Computed values

## neutral OV center in 3C-SiC with a back C atom under (+2, +2, −2)% strain
ΔSCF r2SCAN with transition dipole from the orbitals results
τ$_{rad}$: 49.2 ns

## hBN with C on B(-1,-1) B(0,0) B(1,1) N(-1,-1) N(-2,-2) N(0,0) and O on N(-1,0) and Be on B(1,0) at (+0.5, +0.5)% strain
r2SCAN ΔSCF energy and orbital transition dipole, with a fixed refractive index results
τ$_{rad}$: 2.69 ns

## neutral OV in zinc-blende SiC at a lattice strain of (+1.8, +1.8, 0)%
ΔSCF r2SCAN with transition dipole from the orbitals results
τ$_{rad}$: 38.1 ns

## NV⁻ in diamond at (−0.3, −0.3, 0)% strain
PBE results
τ$_{rad}$: 28.1 ns